Calculated properties

Compound & Space group & System & Functional & Result & experiment \\
\hline
CsTaF6 & R-3m & - & AM05 & calculated smallest direct gap 6.619 eV & - \\
GeSiO$_4$ & #109 & (001) biaxial strain, ε = +1.5% & HSE06 hybrid DFT & calculated smallest direct gap 5.108 eV & - \\
Ba3ZnSe4 & R-3c & +1.6% uniaxial strain along [0001] & HSE06 hybrid DFT & calculated smallest direct gap 2.764 eV; median energy of the optical transitions 6.500 eV & - \\
LiBa$_2$CuAs$_2$ & #187 & - & r2SCAN meta-GGA & calculated smallest direct gap 0.719 eV & - \\
Lu$_2$Si$_2$Se$_7$ & #12 & - & B3PW91 & calculated smallest direct gap 2.342 eV & - \\
Cs$_2$NiBi$_2$ & #63 & in the unit cell of Cs$_2$PdBi$_2$ & HSE06 hybrid DFT & calculated smallest direct gap 1.305 eV & - \\
GaSbO4 & C2/m & - & HSE12 & calculated smallest direct gap 3.854 eV & - \\
cubic perovskite barium titanate & - & (001) biaxial strain, ε = -2.4% & GW (G0W0 from PBE) & calculated smallest direct gap 3.226 eV & unstrained BaTiO3 (Pm-3m): band gap = 3.41 eV (thermal gap from high-temperature equilibrium conductivity (above 600 C), conductivity minimum vs PO2) \\